| compound | space group | case | method | remark | result |
|---|---|---|---|---|---|
| AlN (aluminium nitride) | - | complex of calcium incorporated on the aluminum sublattice and titanium incorporated on the aluminum sublattice ($\mathrm{Ca_{Al}}$–$\mathrm{Ti_{Al}}$), charge -1, spin 1/2, about Cs symmetry, nucleus: Al with 4 N at 1.86 to 1.90 Å, 3.15 Å from the atom with the most spin, mean of 2 alike | DD-PBE0 on HSE06 geometries | - | ²⁷Al quadrupolar coupling constant 2.33 MHz; spin density integrated over the atom's Voronoi cell 0.005 electrons |
| H diffusion along the coincidence interface of Ru(0001) with O-terminated α-quartz SiO2(0001) | - | 13:4 supercell match, relative rotation 13.9°, with the strain (-0.9% and -0.9%) applied to SiO$_{2}$ | DFT (PBEsol) | the same calculation in r2SCAN missed its lab check; an idealized interface | E(substitutional H) − E(most stable H state there) 1.21 eV |
| the fifth transition state in the aqueous cleavage of the Si-N bond of Si(NHSiH3)F2-NHSiH3 (a cluster model of silicon nitride) by HF with HCl | - | 3 further explicit waters, etchant at 1 mol/L, its parts already together, associative path; at this point: Si-N breaks | ωB97M-V/SMD//B3LYP-D4 | - | IAO charge on the central Si atom 2.00 e; IAO charge q(N) of the leaving atom -1.04 e |
| TiC (titanium monocarbide) | Fm$\bar{3}$m, No. 225 | phosphorus interstitial ($\mathrm{P_{i}}$), P pushes one C aside and takes its lattice position, PH$_{3}$/H$_{2}$ atmosphere at 1 bar of each gas, barring compound formation | r2SCAN+rVV10 on rescaled r2SCAN geometries | not checked against measurements; the lowest interstitial has a host atom off its site, which may take a high barrier to reach; in the undisturbed crystal it would dissolve less, bind to vacancies more strongly and perhaps move faster | log₁₀ c$_{eq}$ (dissolved P atoms per host atom, T = 100 °C) -53.0; log₁₀ c$_{eq}$ (dissolved P atoms per host atom, T = 400 °C) -28.7; log₁₀ c$_{eq}$ (dissolved P atoms per host atom, T = 800 °C) -17.3 |
| aqueous-phase scission of the silicon–oxygen bond in Si(OSiH$_{3}$)F$_{2}$-OSiH$_{3}$ (a molecular model for SiO$_{2}$) by the OH⁻ ion | - | 6 additional explicit H₂O, etchant at 1 mol L⁻¹, associative reaction path | r2SCAN-D4/SMD//B3LYP-D4 | this method missed its lab check | Δ‡G at 25 °C (greatest increase from the reactants or any preceding local minimum) 56.8 kJ/mol; log10 of the Eyring rate constant per bond (s⁻¹) at 25 °C and 1 M etchant 2.8 |
| homogeneous gas reaction in which Ru(CH$_{3}$)$_{2}$Cl$_{2}$ and Al(CH$_{3}$)$_{3}$ swap ligands to yield Ru(CH$_{3}$)$_{3}$Cl and Al(CH$_{3}$)$_{2}$Cl | - | - | PW6B95-D3(BJ)//ωB97X-D3(BJ) | not checked against measurements | enthalpy of reaction at 298 K -80.1 kJ/mol |
| InN (indium(III) nitride) | - | argon interstitial ($\mathrm{Ar_{i}}$) | DD-RSH-CAM | - | closest argon–indium distance, charge state 0 2.51 Å |
| fragmentation of adsorbed Ni(PF$_{3}$)$_{2}$ into Ni(PF$_{3}$) and PF$_{3}$ adspecies on Al-terminated NiAl(100) | - | - | harmonic transition-state theory on optB88-vdW//rev-vdW-DF2 | the same calculation in rev-vdW-DF2 missed its lab check on barriers; the barrier may be far too high, as the top wasn't joined to the reactant; no saddle, as the path falls straight to the products | log10 k$_{f}$(200 °C) in s⁻¹ 7.8; log10 k$_{f}$(300 °C) in s⁻¹ 8.7; log10 k$_{f}$(400 °C) in s⁻¹ 9.4; common logarithm of the rate constant of the back reaction in s⁻¹ per site, at 300 °C and unit coverages -3.6 |